Simulation summary

Q: What does rev-vdW-DF2 give for the band of the rock of CH3 bonded to C (mixed with the C-O stretch of O bonded to C and Hf; the 2nd highest in wavenumber of 5 such; 2 modes per cell) at the reacting site after the step O-H* + Hf(OiPr)4 → O-Hf(OiPr)3* + iPrOH on α-cristobalite SiO2(101) with 4.9 single silanols per nm² (1.6 nm² cell) (remark: such values missed their lab check in r2SCAN+rVV10; the product may have lower forms)?
A: The harmonic wavenumber (intensity-weighted mean) is 1100 cm-1.